First-principles data

A-La2O3, F substitutional on O, charge 0, spin 1/2, on the O site with 6 La at a mean 2.73 Å, about C3v symmetry, nucleus: La with 6 O at 2.33 to 2.79 Å and 1 F at 2.79 Å, 3.73 Å from the atom with the most spin, mean of 3 alike by PBEsol on HSE06 geometries (remark: hardly checked against measurements for such a metal; this charge is never the stable one; the defect's images may have set the spin's place; the orbital term is left out, and may be large; the isotropic part lacks core polarization) → isotropic part of the ¹³⁹La hyperfine tensor -4.75 MHz, anisotropic ¹³⁹La hyperfine coupling constant b (A∥ = a + 2b) 3.01 MHz